According to r²SCAN on r²SCAN+rVV10 geometries, a C atom (in C8H20N2Si; bonded to 2 H, N and C; one of 4 alike) of reacted SiH2(NEt2)2 (split into C8H20N2Si (on Ir) and 2 × H (on Ir)) on bare Ir(111) (coverage 0.63 per nm²) (remark: other products may be lower) has a Bader charge of C (ground state) of 0.41 e and a range of the initial-state C 1s shifts over the like atoms (highest less lowest) of 0.27 eV.
According to LC-ωPBE-D3(BJ)/SMD//B3LYP-D4, acid hydrolysis of the Ga–N bond in the GaN cluster model GaF2(H2O)-NHGa(OH)2(H2O) by aqueous H3O⁺ (hydrolysis reaction, 3 additional explicit waters, etchant concentration 1 mol/L) (remark: this method missed its lab check; includes the metal's uptake of water; the metal may hold too few waters; forms with a further bridge, which can be much lower, were left out) has a Gibbs energy of the reactant complex relative to the separated reactants (25 °C) of -13.0 kJ/mol, a Gibbs energy of the transition state relative to the separated reactants (Ga-N breaks and H transfer, 25 °C) of 64.3 kJ/mol and a Gibbs energy of the product complex relative to the separated reactants (25 °C) of -40.3 kJ/mol.
At the rev-vdW-DF2 level, the reaction Rh(hfac)(CO)2* → Rh(hfac)(CO)* + CO* on Rh(111) precovered with 7.6 O per nm² (1.57 nm² cell, hfac: hexafluoroacetylacetonate) (remark: this method missed its lab check on clean surfaces' barriers; the layer has a lower arrangement that the search missed; the layer rearranges into a higher form than its reference, and a lower one may exist; the search may have missed a lower arrangement of the layer) shows an energy of the transition state relative to the gas-phase reactant of -1.39 eV and an energy of the transition state less that on the clean surface, both relative to the gas of 1.60 eV.
At the optB88-vdW//rev-vdW-DF2 level, the reaction Ru(dmbd)(CO)3(g) + 12 H2O(g) → Ru(s) + 6 CO2(g) + 3 CO(g) + 17 H2(g) (dmbd: 2,3-dimethylbutadiene) (remark: this method missed its lab check, putting depositions too far uphill) shows an electronic reaction energy of 8.26 eV, a reaction free energy with each gas at 1 bar (200 °C) of -2.00 eV, a reaction free energy with each gas at 1 bar (300 °C) of -3.47 eV and a reaction free energy with each gas at 1 bar (400 °C) of -4.98 eV.
According to r²SCAN, Cd_i migration in V2AlC (P6_3/mmc, #194) has a magnetic moment of Cd (at the transition state) of 0 μB, a relaxation volume (at the transition state) of 21.8 Å³, a shortest Cd-Al distance (at the transition state) of 2.29 Å and a shortest Cd-V distance (at the transition state) of 2.63 Å.
At the r²SCAN level, TaAl3 (I4/mmm, #139) (D022 structure, uniaxial tension along [100] at a constant hydrostatic pressure of 8 GPa, all other stress components relaxed, stress and strain measured from the hydrostatic state) shows a distance between the Ta-Al neighbours that the load stretches most (at 0% tensile strain) of 2.812 Å, a distance between the Ta-Al neighbours that the load stretches most (at 1% tensile strain) of 2.823 Å, a distance between the Ta-Al neighbours that the load stretches most (at 2.5% tensile strain) of 2.841 Å, a distance between the Ta-Al neighbours that the load stretches most (at 5% tensile strain) of 2.871 Å, a distance between the Ta-Al neighbours that the load stretches most (at 7.5% tensile strain) of 2.905 Å and a distance between the Ta-Al neighbours that the load stretches most (at 10% tensile strain) of 2.939 Å.
According to r²SCAN, H_i near the Si3N4/GaN interface, both polar faces of GaN (4.9 Å into the GaN from interface 2, the N face, (000-1), of GaN against Si3N4, bonded to 1 N at charge +1, bonded to 3 Ga at charge -1, Fermi level at the VBM of GaN, against H2 molecules) (remark: one site in one model; not checked against measurements) has a formation energy (charge +1) of -0.80 eV, a formation energy (charge 0) of 2.92 eV and a formation energy (charge -1) of 4.39 eV.
According to HSE06 on r²SCAN geometries, the P-4m2 phase of GaAlAs2 with sulfur substituted for 3.12% of its arsenic atoms (6.8×10²⁰ dopants per cm³) (ordered alloy, neutral dopants in a periodic supercell, undoped r2SCAN lattice parameters, without SOC) (remark: this method missed its lab check) has a theoretical change in the band gap (undoped host with as many electrons in jellium) of -0.018 eV.
According to r²SCAN, a Cu_i-Mg_Si pair in alpha-quartz SiO2 (charge -1, atom: Mg with 4 O at 1.85 to 1.95 Å, part of the defect) has a Bader charge of Mg (ground state) of 1.67 e.
At the HSE06 ΔSCF on r²SCAN geometries level, a V_B-Si_B pair in cubic BN (charge -2, atom: N with 3 B at 1.46 Å, 1.7 Å from the defect) (remark: such values missed their lab check) shows a core-level N 1s binding-energy shift (relative to the perfect crystal) of -3.82 eV.
At the r²SCAN on HSE06 geometries level, an Y_Zr-Al_Zr pair in HfZrO4 (Pc, #7) (polar orthorhombic phase, Hf and Zr in alternate (001) planes, charge -1, spin 1/2, about C1 symmetry, nucleus: Y with 8 O at 2.14 to 3.04 Å, part of the defect, 2.58 Å from the atom with the most spin) (remark: this charge is never the stable one; the isotropic part lacks core polarization) shows an isotropic ⁸⁹Y hyperfine coupling a of 0.74 MHz and an axial ⁸⁹Y hyperfine coupling b (A∥ = a + 2b) of -0.93 MHz.
At the r²SCAN on r²SCAN+rVV10 geometries level, one triplet O2 molecule in Hf2Si2O5N2 (amorphous) (at the minimum-energy site of one simulation cell, centre 2.46 Å from the closest atom of the guest-free glass, closest contact O···O = 2.52 Å) (remark: not checked against measurements; a learned potential made the glass; the search can miss sites where the gas takes an electron or reacts) shows a solution energy (from the free gas, negative if bound) of 0.91 eV.
At the PBEsol on HSE06 geometries level, Ru_Al in w-AlN (charge 0, spin 1/2, about C1 symmetry, nucleus: N with 3 Al at 1.84 to 1.88 Å and 1 Ru at 2.02 Å, 2.02 Å from the atom with the most spin, the lower in isotropic coupling's size of 2 such) shows an isotropic ¹⁴N hyperfine coupling a of 4.55 MHz, an axial ¹⁴N hyperfine coupling b (A∥ = a + 2b) of 4.18 MHz, a quadrupole coupling eQVzz/h of ¹⁴N of 1.76 MHz and a net spin on the atom (in its Voronoi cell) of 0.077 electrons.
At the HSE06 (partly with r²SCAN force constants) + T-matrix and Boltzmann transport level, Ce_Ga in wurtzite GaN (charge state +1, free-carrier scattering neglected, defect concentration 1 × 10²⁰ cm⁻³, directionally averaged) (remark: the same calculation in r2SCAN missed its lab check on dopants that give free carriers; the defect's scattering is probably a little low) shows a lattice thermal conductivity at 200 K of 123 W/(m K), a lattice thermal conductivity at 400 K of 76.2 W/(m K) and a lattice thermal conductivity at 600 K of 56.9 W/(m K).
At the r²SCAN level, Sc:HfO2 in the antipolar Pbca phase, 6.25 cation% Sc, with compensating V_O on 1.56% of O sites (+1% biaxial strain relative to the polar phase's (001) plane, lowest-energy orientation for this phase, one Hf30Sc2O63 SQS cell) (remark: not checked against measurements) shows a shortest edge of the pseudocubic cell of 4.977 Å, a middle edge of the pseudocubic cell of 5.080 Å and a longest edge of the pseudocubic cell of 5.292 Å.
At the r²SCAN molecular dynamics level, one impact of a neutral 50 eV Ar atom on rearranged form of amorphous Al2O3 with F (incident along the normal, aimed at a point 0.1 Å from the highest atom, which is F, on a line that passes 0.07 Å from F 1.3 Å above the top and 0.98 Å from Al at the top, slab at 0 K) (remark: one trajectory, not a mean; a learned potential made the glass) shows a kinetic energy of the atoms that stay (at the run's end, after 402 fs) of 10.05 eV, a gain in potential energy (at the run's end, after 402 fs) of 12.64 eV and an energy carried off by the damping that stands for the surrounding solid (at the run's end, after 402 fs) of 26.62 eV.
At the PBEsol ΔSCF on r²SCAN+rVV10 geometries level, an N atom (bonded to 2 C and Hf, and to Mo of the surface; one of 2 alike) of intact adsorbed Hf(NEtMe)4 on Mo(110), with half a layer of O in threefold hollows (2×1) (coverage 0.55 per nm²) (remark: not checked against measurements; at best metastable, as a reacted form is lower) shows a core-level N 1s binding-energy shift (relative to N bonded to 2 C and Hf in gaseous Hf(NEtMe)4, after adding the adsorbate-free surface's work function) of 0.08 eV.
According to r²SCAN+rVV10, the etch step (*Ge)GeCl3 + Cl2(g) → *GeCl + GeCl4(g) (Cl2 breaking the last Ge-Ge back bond; once the site has reacted with 2 HCl) on Ge(111) with a monolayer of H (one on each outermost Ge atom) (lateral cell size: 1.25 nm²) (remark: may include the relief of strain in an etched pit) has a change in the cell's outward dipole (after the step, with any gaseous product gone, from the surface before the step) of 0.32 e Å.
At the ωB97M-V//ωB97X-D3(BJ) level, the exchange reaction GeCl2(CH3)2(g) + Al(CH3)3(g) → GeCl(CH3)3(g) + Al(CH3)2Cl(g) shows a Eckart tunneling factor at the highest transition state (100 °C) of 1, a Eckart tunneling factor at the highest transition state (200 °C) of 1, a Eckart tunneling factor at the highest transition state (300 °C) of 1 and a Eckart tunneling factor at the highest transition state (400 °C) of 1.
At the r²SCAN level, S_N at an interfacial N dangling bond with three Ga back-bonds in SiO2 on the polar faces of Al0.25Ga0.75N (in the Al0.25Ga0.75N, 1.1 Å away from interface 2 with SiO2, nitrogen face (000-1)) (remark: one site in one model; a metastable level in HSE06; the same calculation in HSE06 missed its lab check) shows a transition level above valence band of Al0.25Ga0.75N (+1/0) of 0.30 eV.
According to optB86b-vdW on r²SCAN geometries, antimony diffusion via vacancies in Al3Sc (Pm-3m, #221) (replacing aluminum, with an aluminum-site vacancy as its partner) (remark: not checked against measurements) has a solute-vacancy binding energy (positive if they attract) of 0.47 eV.
According to r²SCAN+rVV10, the reaction Si-O + H2S → Si-SH + H-O of one molecule with one Si-O bond in La2Si2O7 (amorphous) (at one 1.61 Å bond picked for a low transition state, with the attacked Si bonded to 4 O, and the leaving O to 1 Si and 2 La at angles of 99° and 109° to the bond, before the molecule comes) (remark: a learned potential made the glass) has a Bader charge of the attacked Si of 3.21 e and a Bader charge of the leaving O of -1.52 e.
According to HSE06 ΔSCF, a Si atom (bonded to 4 C at 1.88 to 1.91 Å; 4.5 Å from the defect's centre; 6.8 Å into the 4H-SiC from the interface) at interstitial H (charge +1; 4.8 Å into the 4H-SiC from the interface) in a stack of nitrided 4H-SiC(11-20)/SiO2 stack (remark: atoms' shifts narrowly missed their lab check; one small model of the interface; the frozen core made Si's shifts 12% too large in test molecules) has a core-level Si 2p binding-energy shift (relative to the same atom without the defect) of 0.39 eV.
At the ωB97M-V/C-PCM//B3LYP-D4 with no outer waters and a literature proton hydration energy level, the aqueous equilibrium [Ba(NH3)(H2O)8]²⁺ ⇌ [Ba(NH3)(OH)(H2O)6]⁺ + H2O + H⁺ (remark: the same calculation in ωB97M-V/SMD missed its lab check) shows a pKa at 25 °C of 15.5.